isoferroplatinum (FePt3) | GGA-PBEsol (remark: not the ground state) | theoretical density: 18.58 g/cm^3 | mean nearest-neighbour distance: 2.726 Å | cell length a: 3.855 Å | average distance from the Fe site to its 12 nearest neighbors: 2.726 Å [measured: density = 18.41 g/cm³ (isoferroplatinum, calculated from X-ray cell), a = 3.87 Å (L1_2)]
orthorhombic ordered Ba0.5Ca0.5ZrO3 (Cmmm, orthorhombic) | GGA-PBE | theoretical density: 5.231 g/cm^3 | mean nearest-neighbour distance: 2.221 Å | cell length a: 8.224 Å | b-axis length: 8.360 Å | lattice parameter c: 4.209 Å | min. NN distance for Zr: 2.087 Å
rhombohedral ordered In0.75Ga0.25As0.5P0.5 (R3m, rhombohedral) | GGA-PBE | theoretical density: 4.887 g/cm^3 | mean nearest-neighbour distance: 2.544 Å | cell length a: 4.216 Å | lattice parameter c: 41.45 Å | average distance from the P site to its 4 nearest neighbors: 2.538 Å
rhombohedral ordered Cd0.5Zn0.5S (R3m, rhombohedral) | GGA-PBEsol | theoretical density: 4.596 g/cm^3 | mean nearest-neighbour distance: 2.370 Å | cell length a: 3.938 Å | lattice parameter c: 19.52 Å | average distance from the S site to its 4 nearest neighbors: 2.424 Å
Zr2Nb2CrC5 (R-3m) | GGA-PBE (remark: doubtful) | theoretical density: 7.027 g/cm^3 | mean nearest-neighbour distance: 2.229 Å | cell length a: 3.209 Å | lattice parameter c: 38.18 Å | average distance from the Cr site to its 6 nearest neighbors: 2.135 Å
trigonal ordered Mg0.5Cd0.5S (P3m1, trigonal) | GGA-PBE | theoretical density: 3.395 g/cm^3 | mean nearest-neighbour distance: 2.495 Å | cell length a: 4.123 Å | lattice parameter c: 6.672 Å | average distance from the S site to its 4 nearest neighbors: 2.518 Å
rhombohedral In2MnFeO6 (R3, rhombohedral) | GGA-PBE (remark: not the ground state) | theoretical density: 6.363 g/cm^3 | mean nearest-neighbour distance: 2.003 Å | cell length a: 5.309 Å | lattice parameter c: 14.00 Å | average distance from the In site to its 6 nearest neighbors: 2.223 Å
rhombohedral Sn5Si9 (R3m, rhombohedral) | GGA-PBE | theoretical density: 3.929 g/cm^3 | mean nearest-neighbour distance: 2.493 Å | cell length a: 4.144 Å | lattice parameter c: 72.13 Å | average distance from the Sn site to its 4 nearest neighbors: 2.636 Å